Calculated properties

Formula; Space group; System; Method; Remark; Result
ZrTi2Si2Ge; Cmmm; -; LDA; -; mean density of states in a window of roughly ±0.2 eV centred on E_F 0.580 states/eV per atom
TaP; P-6m2; -; r2SCAN; -; mean density of states in a window of roughly ±0.2 eV centred on E_F 0.142 states/eV per atom
NbTaO4; Cmmm; at a pressure of 6 GPa; PBE; -; mean density of states in a window of roughly ±0.2 eV centred on E_F 0.461 states/eV per atom
HfMoN2; P-3m1; at 7.5 GPa; PBEsol; doubtful; mean density of states in a window of roughly ±0.2 eV centred on E_F 0.254 states/eV per atom
InCoAu2Sn2; Immm; -; LDA; -; "mean density of states in a window of roughly ±0.2 eV centred on E_F 0.682 states/eV per atom; spin polarization ratio near the Fermi energy -29.98 %; largest single-site spin moment (m_max) 0.619 Bohr magnetons"
NbLiNaO2; P3m1; -; WC; -; mean density of states in a window of roughly ±0.2 eV centred on E_F 0.355 states/eV per atom
MoVBr6; P-31m; -; vdW-DF-cx; -; "mean density of states in a window of roughly ±0.2 eV centred on E_F 0.603 states/eV per atom; spin polarization ratio near the Fermi energy 76.30 %; largest single-site spin moment (m_max) 1.844 Bohr magnetons"
Nb2CrCN2; Immm; -; PBEsol; -; "mean density of states in a window of roughly ±0.2 eV centred on E_F 0.488 states/eV per atom; spin polarization ratio near the Fermi energy 9.12 %; largest single-site spin moment (m_max) 1.819 Bohr magnetons"
alpha-AuO2F6; -; at a pressure of 1.5 GPa; r²SCAN+D3(BJ); doubtful: the average over energy may be far from the value at the Fermi level itself, and can even change the other way; mean density of states in a window of roughly ±0.2 eV centred on E_F 0.716 states/eV per atom
Sn2Ni3Mn3; Amm2; -; PBEsol; -; "mean density of states in a window of roughly ±0.2 eV centred on E_F 0.882 states/eV per atom; spin polarization ratio near the Fermi energy -7.95 %; largest single-site spin moment (m_max) 2.259 Bohr magnetons"
Ga2B2N3P; Pmm2; at a pressure of 8 GPa; vdW-DF-cx; -; mean density of states in a window of roughly ±0.2 eV centred on E_F 0.187 states/eV per atom
HfN (hafnium nitride); P6_3/mmc; -; LDA; -; mean density of states in a window of roughly ±0.2 eV centred on E_F 0.263 states/eV per atom